First-principles data

Q: What does PBEsol give for monoclinic MoReS4 [Cm, no. 8]?
A: The density of states within about 0.2 eV of the Fermi energy is 0.441 states/eV per atom.

Task: estimate the PBEsol result for tetragonal CdZnTe2 [P-4m2, no. 115] (uniaxial [001] strain of +0.8%).
Answer: electron effective mass m* 0.07 m_e

Q: What does PBE0@PBE give for rutile zinc(II) fluoride ((001) in-plane biaxial strain of +2.4%, no out-of-plane cell relaxation)?
A: The calculated band gap is 6.70 eV.
Experimentally, unstrained ZnF2 (P42/mnm) has a band gap of 7.0 eV.

Q: What does MACE-MPA-0+D3(BJ) (machine-learned potential) give for KGdSeTe [R3m] (+2.25% biaxial strain in the (0001) plane)?
A: The strain-induced change in total energy is 6.603 meV/atom and the half-trace of the in-plane stress tensor (compression negative) is 1.443 GPa.

Q: What does PET-OMat-S (machine-learned potential) give for cubic Mg3Bi [Pm-3m, no. 221]?
A: The polycrystalline shear modulus in the Voigt-Reuss-Hill approximation is 7.66 GPa, the Hill-averaged Young's modulus is 21.44 GPa, the C11 is 50.99 GPa, the C12 is 28.03 GPa, the C44 is 5.81 GPa and the Poisson's ratio from the Hill-averaged bulk and shear moduli is 0.400.

Task: estimate the AM05 result for rhombohedral PbSnPBi [R3m, no. 160] (remark: doubtful: it includes the strain energy of another functional's geometry).
Answer: heat of formation 0.26 eV atom⁻¹

Q: What does PBE give for tetragonal Cu2HgSiSe4 [I-4, no. 82]?
A: The cell length a is 5.719 Å, the cell length c is 11.48 Å, the mass per unit volume is 5.943 g/cm³ and the mean nearest-neighbor separation is 2.416 Å.
Experimentally, Cu2HgSiSe4 (wurtz-stannite, Pmn21) has a density of 6.248 g/cm³ (300 K, X-ray).

Q: What does PBEsol give for monoclinic ZrTaNb4N6 [C2/m, no. 12]?
A: The cell volume per atom is 10.7 Å³ per atom.

Q: What does MACE-MPA-0 (machine-learned potential) give for tetragonal SrPbTi2O6 [I4mm, no. 107] (uniaxial [001] strain of -2.25%)?
A: The strain-induced change in total energy is 1.408 meV/atom and the uniaxial stress (tension positive) is -1.776 GPa.

Task: estimate the PBE result for rhombohedral Al5Sb3Bi2 [R3m, no. 160].
Answer: electron effective mass m* 0.03 m_e

Q: What does MACE-MPA-0 (machine-learned potential) give for monoclinic GeSi5C5Sn [Cm, no. 8] (remark: without LO-TO splitting)?
A: The highest-frequency Γ mode without LO–TO splitting is 703 cm^-1.

Task: estimate the TPSS result for trigonal LaAgZnAs2 [P3m1, no. 156] (applied [1-100]–[0001] shear of +1.8%).
Answer: calculated band gap 0.31 eV

Task: estimate the PBEsol result for monoclinic PdHgP4 [Pc, no. 7].
Answer: harmonic average of the effective mass of holes over crystal directions 0.838 m_e

Task: estimate the r2SCAN result for hexagonal zinc silicon nitride [P-6m2, no. 187].
Answer: density of states within about 0.2 eV of the Fermi energy 0.256 states/eV per atom and mean carrier speed at the Fermi energy 5.174 10⁵ m/s

Q: What does r2SCAN give for trigonal YLuO3 [P-3m1, no. 164]?
A: The calculated minimum direct energy gap is 4.876 eV.

Task: estimate the r2SCAN result for a sheet of TiSnS4.
Answer: IP 6.53 eV